Computed values

amorphous In-Ga oxide (In:Ga = 1:2), O atom (bonded to 1 In and 2 Ga at 1.84 to 2.22 Å), defect-free, quenched sample 8 by HSE06 on r2SCAN geometries (remark: such values missed their lab check; a learned potential made the glass) → C_Q(¹⁷O) 4.66 MHz
In-Zn-O in the amorphous phase (In:Zn at. ratio 2:1), O atom (bonded to 4 Zn; 3.57 Å from the defect) at interstitial H (charge -1; as a hydroxyl; nearest metals Zn at 2.4 Å, Zn at 2.5 Å, Zn at 2.5 Å, Zn at 2.6 Å and In at 3.0 Å) by r2SCAN meta-GGA (remark: such values missed their lab check; a learned potential made the glass; it may ionize in a larger cell; metals trap two of the electrons, and in HSE06 such forms are almost never as stable as charge +1) → C_Q(¹⁷O) 1.03 MHz, η_Q 0.68
amorphous Ga2O3, O atom (neighbours Ga at 1.84 Å (which has 4 O), Ga at 1.89 Å (5 O), Ga at 2.13 Å (5 O); 2.47 Å from the defect) at an O vacancy with one H 2.9 Å away (charge -1; as H on metal; the missing O was bonded to 3 Ga; the metals nearest to the vacant site are Ga at 1.3 Å, Ga at 1.6 Å, Ga at 2.6 Å, Ga at 3.5 Å and Ga at 3.5 Å) by r2SCAN meta-GGA (remark: such values missed their lab check; a learned potential made the glass; metals trap two of the electrons) → C_Q(¹⁷O) -2.99 MHz, η_Q 0.87
In2O3 in the amorphous phase, O atom (bonded to 4 In; 3.77 Å from the defect) at interstitial H (charge +1; as a hydroxyl; nearest metals In at 2.4 Å, In at 2.6 Å, In at 2.7 Å, In at 2.9 Å and In at 3.0 Å) by r2SCAN meta-GGA (remark: such values missed their lab check; a learned potential made the glass) → C_Q(¹⁷O) 1.65 MHz, η_Q 0.64
amorphous mixed oxide of indium, gallium and zinc in the atomic proportions 1:1:2, O atom (bonded to 2 In and 1 Ga; 2.66 Å from the defect) at an O vacancy holding two H (charge +2; as one H on metal and a hydroxyl; the missing O was bonded to 2 In and 2 Zn; nearest metals Zn at 1.9 Å, In at 2.2 Å, In at 2.5 Å, Zn at 2.6 Å and Ga at 3.3 Å) by LAK on r2SCAN geometries (remark: such values missed their lab check; a learned potential made the glass) → C_Q(¹⁷O) 4.59 MHz
In-Zn-O in the amorphous phase (In:Zn at. ratio 1:2), O atom (bonded to 4 Zn; 2.92 Å from the defect) at an O vacancy holding one H (charge -1; as H on metal; the missing O was bonded to 3 In and 2 Zn; nearest metals In at 1.8 Å, Zn at 2.1 Å, In at 2.3 Å, In at 2.8 Å and Zn at 2.9 Å) by LAK on r2SCAN geometries (remark: such values missed their lab check; a learned potential made the glass; it may ionize in a larger cell; metals trap two of the electrons, and in HSE06 such forms are almost never as stable as charge +1) → C_Q(¹⁷O) 2.81 MHz
amorphous mixed oxide of indium, gallium and zinc in the atomic proportions 3:2:1, O atom (bonded to 2 In and 2 Ga; 3.31 Å from the defect) at an O vacancy with one H 6.8 Å away (charge +1; as H on metal; the missing O was bonded to 2 In, 1 Ga and 1 Zn; the metals nearest to the vacant site are Zn at 1.9 Å, In at 1.9 Å, Ga at 2.3 Å, In at 2.5 Å and In at 3.4 Å) by LAK on r2SCAN geometries (remark: such values missed their lab check; a learned potential made the glass; includes a lasting rearrangement of the glass) → C_Q(¹⁷O) 2.79 MHz
amorphous mixed oxide of indium, gallium and zinc in the atomic proportions 1:3:6, O atom (bonded to 1 Ga and 2 Zn at 1.85 to 1.96 Å), defect-free, quenched sample 7 by HSE06 on r2SCAN geometries (remark: such values missed their lab check; a learned potential made the glass) → C_Q(¹⁷O) 5.60 MHz